HSE06 gives Co3Ga2 [P4/mmm] a computed band gap of 0.00 eV.
HSE06 gives a (010) slab of GeMoSi3W [Cmcm, orthorhombic] (11.9 Å film) a computed band gap of 0.00 eV.
LDA gives a nanosheet of Bi2SSe2 [R3m, rhombohedral] (3 layers) a computed band gap of 0.22 eV.
optB88-vdW gives a (11-20) slab of Cu4GaTe5 [R3m, rhombohedral] (4.2 Å film) a computed band gap of 0.00 eV.
HSE06 gives a (100) slab of ThCr2Si2-type GdIr2Si2 (8.1 Å film) (remark: not the ground state) a computed band gap of 0.00 eV.
HSEsol predicts that C5MoTi3V [Cm, monoclinic] has a computed band gap of 0.00 eV.
HSE06 gives BLiSe2 [I-42d, tetragonal] a computed band gap of 2.81 eV.
HSEsol predicts that a (010) slab of Pd3Sb2 [Ibam, orthorhombic] (16.3 Å film) has a computed band gap of 0.00 eV.
HSE12s predicts that the (100) surface of NaLaTiO4 [P4/nmm] (7.5 Å film) has a computed band gap of 4.83 eV.
HISS gives a (0001) film of Rh2Ni3 (about 10 Å thick ({111} on the underlying cubic axes), with Cu for the outermost Ni) a computed band gap of 0.00 eV.
HSE06 predicts that Be2CdSe3 [Cc, monoclinic] has a computed band gap of 3.36 eV.
LDA gives a (001) slab of CrSi [P4/nmm, tetragonal] (10.3 Å film) a computed band gap of 0.00 eV. When bulk CrSi (P213) is measured, the band gap is 0 eV (metallic, no gap).
r²SCAN gives CdSeTe4Zn4 [Imm2, orthorhombic] a computed band gap of 1.53 eV.
PBEsol predicts that a (010) slab of F2O2Rb [C2/m, monoclinic] (8.8 Å film) has a computed band gap of 0.78 eV.
HISS+SOC gives a sheet of AuTlBr4 [C2/m] (2 layers) a computed band gap of 2.04 eV.
mBEEF gives AuSnSrZn2 [I4mm, tetragonal] a computed band gap of 0.00 eV.
r²SCAN predicts that a (10-10) slab of In3Mg3Pt2Rh [P-62m, hexagonal] (6.7 Å film) has a computed band gap of 0.00 eV.
HISS predicts that BiBrS [P21/m, monoclinic] has a computed band gap of 2.39 eV. Experiment gives BiBrS (SbSI type, Pnma) a band gap of 1.88 eV.
MS-B86bl predicts that Nb3Si2 [P4/mbm, tetragonal] has a computed band gap of 0.00 eV.
PBEsol predicts that RuIrCo3 [Imm2] has a computed band gap of 0.00 eV.
HSE12s gives the (100) surface of CaRuCoAs2 [I-4m2] (5.9 Å film) a computed band gap of 0.00 eV.
HISS predicts that Al4CoCu2 [C2/m, monoclinic] has a computed band gap of 0.00 eV.
HSE06 predicts that BaBi3 [C2/m, monoclinic] has a computed band gap of 0.00 eV.
r²SCAN gives the (110) surface of BaPdZnSb2 [P4/nmm] (9.5 Å film) a computed band gap of 0.00 eV.
HSE06+D3 predicts that BiSSbSeTe [Pm, monoclinic] has a computed band gap of 0.61 eV.
HSE06 predicts that AsBi6Ga6In2P [Imm2, orthorhombic] has a computed band gap of 0.00 eV.
PBEsol gives the (110) surface of Cs2BiF6 [Fm-3m] (9.9 Å film) a computed band gap of 0.00 eV.
HISS+SOC gives Ba2Se3 [I41md] a computed band gap of 1.95 eV.
PBEsol predicts that a (10-10) slab of Ga3Mg3PdPt2 [P-62m, hexagonal] (12.0 Å film) has a computed band gap of 0.00 eV.
HISS+SOC predicts that a (010) slab of As2Sr3 [Immm, orthorhombic] (11.9 Å film) has a computed band gap of 0.86 eV.
LDA gives a (110) slab of Ge2Mo2Si8W3 [C2/m, monoclinic] (7.8 Å film) a computed band gap of 0.00 eV.
HSE06 predicts that a (11-20) slab of Cd3Mg2S3Se2 [R3m, rhombohedral] (8.3 Å film) has a computed band gap of 2.77 eV.